(0001) face of low quartz (α-SiO2), terminated by geminal silanols at 9.7 per nm², Cl atom (bonded to In; one of 3 alike) of intact adsorbed InCl3, coverage 0.70 per nm² / r2SCAN ΔSCF on r2SCAN+rVV10 geometries (remark: not checked against measurements) / Cl 2p3/2 binding energy shift relative to Cl bonded to In in gas-phase InCl3: -1.38 eV / initial-state contribution to the chlorine 2p3/2 chemical shift from chlorine bonded to indium in InCl3 vapour: -0.69 eV / final-state contribution to the Cl 2p3/2 core-level shift relative to Cl bonded to In in gas-phase InCl3: -0.69 eV
Si(100)-(2×1) with two Cl atoms per dimer, one at each end, Cl atom (in Cl2S, which has no bond to the surface; bonded to S; one of 2 alike) of reacted SOCl2 (split into Cl2S (with no bond to the surface) and O (on Si)), coverage 0.85 per nm² / r2SCAN ΔSCF on r2SCAN+rVV10 geometries (remark: not checked against measurements; other products may be lower; less sure, as electrons probably drifted into a level that the hole pulls down) / Cl 2p3/2 binding energy shift relative to Cl bonded to S in gas-phase SOCl2: -1.06 eV / final-state contribution to the Cl 2p3/2 core-level shift relative to Cl bonded to S in gas-phase SOCl2: -1.11 eV
bare monoclinic HfO2(-111), Cl atom (bonded to Mo, and to Hf of the surface; Cl-Mo 2.69 Å, Cl-surface Hf 2.54 Å) of intact adsorbed MoOCl4, coverage 0.76 per nm² / r2SCAN ΔSCF on r2SCAN+rVV10 geometries (remark: not checked against measurements) / Cl 2p3/2 binding energy shift relative to Cl bonded to Mo in gas-phase MoOCl4: -2.31 eV / initial-state contribution to the chlorine 2p3/2 chemical shift from chlorine bonded to molybdenum in MoOCl4 vapour: -1.53 eV / final-state contribution to the Cl 2p3/2 core-level shift relative to Cl bonded to Mo in gas-phase MoOCl4: -0.78 eV
hydroxylated cubic bixbyite In2O3(111) (3.4 bridging OH/nm²), Cl atom (bonded to In of the surface) of reacted HfCl4 (split into Cl3Hf (on In and O) and Cl (on In)), coverage 0.56 per nm² / r2SCAN ΔSCF on r2SCAN+rVV10 geometries (remark: not checked against measurements; other products may be lower) / Cl 2p3/2 binding energy shift relative to Cl bonded to Hf in gas-phase HfCl4: -4.08 eV / initial-state contribution to the chlorine 2p3/2 chemical shift from chlorine bonded to hafnium in HfCl4 vapour: -2.67 eV / final-state contribution to the Cl 2p3/2 core-level shift relative to Cl bonded to Hf in gas-phase HfCl4: -1.41 eV
Ir(111), with a quarter layer of O in fcc hollows (2×2), Cl atom (bonded to Sn; one of 2 alike) of intact adsorbed SnCl4, coverage 0.98 per nm² / r2SCAN ΔSCF on r2SCAN+rVV10 geometries (remark: not checked against measurements; at best metastable, as a reacted form is lower) / BE(Cl 2p3/2) + Φ(adsorbate-free surface) − BE(Cl 2p3/2, Cl bonded to Sn in SnCl4 gas): -2.82 eV / Cl 2p3/2 BE shift, initial-state part (adsorbate-free surface WF added, reference: Cl bonded to Sn in gas-phase SnCl4): -0.84 eV / Cl 2p3/2 BE shift due to final-state effects, referenced to Cl bound to Sn in SnCl4 vapor (WF of the adsorbate-free surface added to the BE): -1.98 eV
clean (10-10) surface of wurtzite ZnO, Cl atom (bonded to 2 Zn of the surface; Cl-surface Zn 2.20 to 2.52 Å) of the adsorbed product of the step TiCl3* → TiCl2* + Cl* (earlier: TiCl4 dissociates at its bond to Cl), coverage 0.75 per nm² / PBEsol ΔSCF on r2SCAN+rVV10 geometries (remark: not checked against measurements; the product may have lower forms) / Cl 2p3/2 binding energy shift relative to Cl bonded to Ti in gas-phase TiCl4: -2.11 eV
clean (010) face of orthorhombic NiSi (Pnma, shortest axis b), Cl atom (bonded to Si of the surface) of reacted NbCl5 (split into Cl3Nb (on Ni and Si), Cl (on Si) and Cl (on Ni and Si)), coverage 0.89 per nm² / RPBE ΔSCF on r2SCAN+rVV10 geometries (remark: not checked against measurements; the thin slab distorts; the surface is metastable, as it has a lower form; other products may be lower) / ΔE_B(Cl 2p3/2) + Φ(adsorbate-free surface), relative to the average over 5 Cl bonded to Nb in gaseous NbCl5: -2.83 eV
β-Si3N4(10-10) (4.5 NH2/nm², 4.5 NH/nm²), Cl atom (bonded to Zr; accepting an H bond from N; one of 2 alike) of intact adsorbed ZrCl4, coverage 0.76 per nm² / r2SCAN ΔSCF on r2SCAN+rVV10 geometries (remark: not checked against measurements) / Cl 2p3/2 binding energy shift relative to Cl bonded to Zr in gas-phase ZrCl4: -3.28 eV / initial-state contribution to the chlorine 2p3/2 chemical shift from chlorine bonded to zirconium in ZrCl4 vapour: -2.19 eV / final-state contribution to the Cl 2p3/2 core-level shift relative to Cl bonded to Zr in gas-phase ZrCl4: -1.09 eV
pristine tantalum (110) substrate, Cl atom (bonded to 3 Ta of the surface; one of 2 alike) of reacted Cl2 (split into 2 × Cl (on Ta)), coverage 0.81 per nm² / RPBE ΔSCF on r2SCAN+rVV10 geometries (remark: not checked against measurements; other products may be lower) / Cl 2p3/2 XPS BE shift (ref. Cl bonded to Cl in Cl2 gas, adsorbate-free surface WF added): -3.44 eV
pristine copper (111) substrate, Cl atom (in Cl3Mo; bonded to Mo, and to 2 Cu of the surface) of the adsorbed product of the step MoCl4* → MoCl3* + Cl* (earlier: MoCl5 dissociates at its bond to Cl), coverage 1.14 per nm² / PBEsol ΔSCF on r2SCAN+rVV10 geometries (remark: not checked against measurements; the product may have lower forms) / BE(Cl 2p3/2) + Φ(adsorbate-free surface) − BE(Cl 2p3/2, Cl bonded to H in HCl gas): -3.86 eV
bare zinc-blende ZnS(110), Cl atom (bonded to Hf, and to Zn of the surface; one of 2 alike) of intact adsorbed HfCl4, coverage 0.82 per nm² / PBEsol ΔSCF on r2SCAN+rVV10 geometries (remark: not checked against measurements) / Cl 2p3/2 binding energy shift relative to Cl bonded to Hf in gas-phase HfCl4: -1.80 eV
pristine In0.5Ga0.5As (110) facet, Cl atom (bonded to As of the surface) of reacted Cl2 (split into Cl (on In) and Cl (on As)), coverage 0.69 per nm² / HSE06 ΔSCF on r2SCAN+rVV10 geometries (remark: not checked against measurements; the alloy is an ordered stand-in; other products may be lower) / chemical shift ΔE_b of the chlorine 2p3/2 binding energy relative to chlorine bonded to chlorine in Cl2 vapour: -4.35 eV
pristine InP (110) facet, Cl atom (bonded to In of the surface) of reacted SiH2Cl2 (split into ClH2Si (on P) and Cl (on In)), coverage 0.68 per nm² / r2SCAN ΔSCF on r2SCAN+rVV10 geometries (remark: not checked against measurements; other products may be lower) / Cl 2p3/2 binding energy shift relative to Cl bonded to Si in gas-phase SiH2Cl2: -3.87 eV / initial-state contribution to the chlorine 2p3/2 chemical shift from chlorine bonded to silicon in SiH2Cl2 vapour: -1.61 eV / final-state contribution to the Cl 2p3/2 core-level shift relative to Cl bonded to Si in gas-phase SiH2Cl2: -2.26 eV
Ge(100)-(2×1), with one OH and one H on each dimer, and every OH on the same side of the row, Cl atom (bonded to Ge of the surface; accepting an H bond from O) of reacted HfCl4 (split into Cl3HHfO (with OH from the slab, on O) and Cl (on Ge)), coverage 0.78 per nm² / r2SCAN ΔSCF on r2SCAN+rVV10 geometries (remark: not checked against measurements; other products may be lower) / Cl 2p3/2 binding energy shift relative to Cl bonded to Hf in gas-phase HfCl4: -2.70 eV / initial-state contribution to the chlorine 2p3/2 chemical shift from chlorine bonded to hafnium in HfCl4 vapour: -0.65 eV / final-state contribution to the Cl 2p3/2 core-level shift relative to Cl bonded to Hf in gas-phase HfCl4: -2.05 eV
fluorinated monoclinic ZrO2(001) surface with 7.5 bridging F atoms per nm², Cl atom (bonded to Zr of the surface) of reacted SiMe3Cl (split into C3H9Si (on O) and Cl (on Zr)), coverage 0.93 per nm² / HSE06 ΔSCF on r2SCAN+rVV10 geometries (remark: not checked against measurements; other products may be lower) / shift in chlorine 2p3/2 binding energy from that of chlorine bonded to silicon in trimethylchlorosilane (TMCS) vapor: -1.83 eV
amorphous InGaZnO4 with 6.9 OH per nm², Cl atom (in Cl4Ta; bonded to Ta) of reacted TaCl5 (split into Cl4Ta (on In and O) and Cl (on Ga)), coverage 0.86 per nm² / PBEsol ΔSCF on r2SCAN+rVV10 geometries (remark: not checked against measurements; one small patch, and a learned potential made the glass; the surface is metastable, as it has a lower form; other products may be lower) / E_B(Cl 2p3/2) minus mean E_B of the 5 Cl bonded to Ta in gaseous TaCl5: -3.00 eV
pristine aluminum (111) substrate, Cl atom (bonded to Ta; Cl-Ta 2.37 Å) of intact adsorbed TaCl5, coverage 0.91 per nm² / RPBE ΔSCF on r2SCAN+rVV10 geometries (remark: not checked against measurements; a charge-transfer final state, so the main line may lie higher) / ΔE_B(Cl 2p3/2) + Φ(adsorbate-free surface), relative to the average over 5 Cl bonded to Ta in gaseous TaCl5: -4.39 eV